## MgSiN$_{2}$ [#33], temperature: 300
Boltzmann equation in PET-MAD, on a structure that the potential relaxed and DFT didn't results
share of the lattice thermal conductivity that is tunnelling between modes at 300 K by the Boltzmann equation in a learned potential: 0.69 %
share of the heat-carrying phonons' scattering that is by four-phonon collisions at 300 K by the Boltzmann equation in a learned potential: 2.0 %
free path beyond which half of the heat is carried at 300 K by the Boltzmann equation in a learned potential: 181.1 nm
lattice thermal conductivity along a at 300 K by the Boltzmann equation in a learned potential: 46.24 W/(m K)
lattice thermal conductivity along b at 300 K by the Boltzmann equation in a learned potential: 49.84 W/(m K)
lattice thermal conductivity along c at 300 K by the Boltzmann equation in a learned potential: 49.51 W/(m K)

## CaTi(BO3)2 [R-3], temperature: 300
Boltzmann equation in PET-MAD, on a structure that the potential relaxed and DFT didn't results
share of the lattice thermal conductivity that is tunnelling between modes at 300 K by the Boltzmann equation in a learned potential: 4.72 %
share of the heat-carrying phonons' scattering that is by four-phonon collisions at 300 K by the Boltzmann equation in a learned potential: 5.2 %
free path beyond which half of the heat is carried at 300 K by the Boltzmann equation in a learned potential: 20.5 nm
lattice thermal conductivity along a at 300 K by the Boltzmann equation in a learned potential: 9.81 W/(m K)
lattice thermal conductivity along b at 300 K by the Boltzmann equation in a learned potential: 9.81 W/(m K)
lattice thermal conductivity along c at 300 K by the Boltzmann equation in a learned potential: 6.59 W/(m K)

## In$_{2}$Cu$_{2}$SeS$_{3}$ [#5], temperature: 300
Boltzmann equation in PET-MAD, on a structure that the potential relaxed and DFT didn't results
share of the lattice thermal conductivity that is tunnelling between modes at 300 K by the Boltzmann equation in a learned potential: 2.18 %
share of the heat-carrying phonons' scattering that is by four-phonon collisions at 300 K by the Boltzmann equation in a learned potential: 17.4 %
free path beyond which half of the heat is carried at 300 K by the Boltzmann equation in a learned potential: 141.3 nm
lattice thermal conductivity along a at 300 K by the Boltzmann equation in a learned potential: 6.01 W/(m K)
lattice thermal conductivity along b at 300 K by the Boltzmann equation in a learned potential: 4.85 W/(m K)
lattice thermal conductivity along c at 300 K by the Boltzmann equation in a learned potential: 5.14 W/(m K)

## Mg$_{2}$Na$_{2}$Si$_{5}$O$_{13}$ [#12], temperature: 300
Boltzmann equation in PET-MAD, on a structure that the potential relaxed and DFT didn't results
share of the lattice thermal conductivity that is tunnelling between modes at 300 K by the Boltzmann equation in a learned potential: 49.00 %
share of the heat-carrying phonons' scattering that is by four-phonon collisions at 300 K by the Boltzmann equation in a learned potential: 9.0 %
free path beyond which half of the heat is carried at 300 K by the Boltzmann equation in a learned potential: 2.0 nm
lattice thermal conductivity along a at 300 K by the Boltzmann equation in a learned potential: 1.32 W/(m K)
lattice thermal conductivity along b at 300 K by the Boltzmann equation in a learned potential: 1.93 W/(m K)
lattice thermal conductivity along c at 300 K by the Boltzmann equation in a learned potential: 1.73 W/(m K)

## HfSi2O6 [C2/c], temperature: 300, grain: 20
Boltzmann equation in PET-MAD, on a structure that the potential relaxed and DFT didn't results
share of the lattice thermal conductivity that is tunnelling between modes at 300 K by the Boltzmann equation in a learned potential: 3.54 %
share of the heat-carrying phonons' scattering that is by four-phonon collisions at 300 K by the Boltzmann equation in a learned potential: 13.2 %
free path beyond which half of the heat is carried at 300 K by the Boltzmann equation in a learned potential: 34.8 nm
lattice thermal conductivity along a at 300 K by the Boltzmann equation in a learned potential: 6.69 W/(m K)
lattice thermal conductivity along b at 300 K by the Boltzmann equation in a learned potential: 7.31 W/(m K)
lattice thermal conductivity along c at 300 K by the Boltzmann equation in a learned potential: 12.00 W/(m K)

## W$_{2}$Zn$_{2}$Li$_{2}$O$_{9}$ [#165], temperature: 300
Boltzmann equation in PET-MAD, on a structure that the potential relaxed and DFT didn't results
share of the lattice thermal conductivity that is tunnelling between modes at 300 K by the Boltzmann equation in a learned potential: 27.81 %
share of the heat-carrying phonons' scattering that is by four-phonon collisions at 300 K by the Boltzmann equation in a learned potential: 12.3 %
free path beyond which half of the heat is carried at 300 K by the Boltzmann equation in a learned potential: 6.5 nm
lattice thermal conductivity along a at 300 K by the Boltzmann equation in a learned potential: 1.64 W/(m K)
lattice thermal conductivity along b at 300 K by the Boltzmann equation in a learned potential: 1.64 W/(m K)
lattice thermal conductivity along c at 300 K by the Boltzmann equation in a learned potential: 1.54 W/(m K)

## wurtzite-derived BeSiN$_{2}$, temperature: 300
Boltzmann equation in PET-MAD, on a structure that the potential relaxed and DFT didn't results
share of the lattice thermal conductivity that is tunnelling between modes at 300 K by the Boltzmann equation in a learned potential: 0.24 %
share of the heat-carrying phonons' scattering that is by four-phonon collisions at 300 K by the Boltzmann equation in a learned potential: 1.9 %
free path beyond which half of the heat is carried at 300 K by the Boltzmann equation in a learned potential: 167.8 nm
lattice thermal conductivity along a at 300 K by the Boltzmann equation in a learned potential: 127.06 W/(m K)
lattice thermal conductivity along b at 300 K by the Boltzmann equation in a learned potential: 124.66 W/(m K)
lattice thermal conductivity along c at 300 K by the Boltzmann equation in a learned potential: 127.79 W/(m K)

## Sn$_{3}$Ca$_{2}$O$_{8}$ [#12], temperature: 300
Boltzmann equation in PET-MAD, on a structure that the potential relaxed and DFT didn't results
share of the lattice thermal conductivity that is tunnelling between modes at 300 K by the Boltzmann equation in a learned potential: 2.81 %
share of the heat-carrying phonons' scattering that is by four-phonon collisions at 300 K by the Boltzmann equation in a learned potential: 3.0 %
free path beyond which half of the heat is carried at 300 K by the Boltzmann equation in a learned potential: 67.5 nm
lattice thermal conductivity along a at 300 K by the Boltzmann equation in a learned potential: 7.05 W/(m K)
lattice thermal conductivity along b at 300 K by the Boltzmann equation in a learned potential: 11.57 W/(m K)
lattice thermal conductivity along c at 300 K by the Boltzmann equation in a learned potential: 11.51 W/(m K)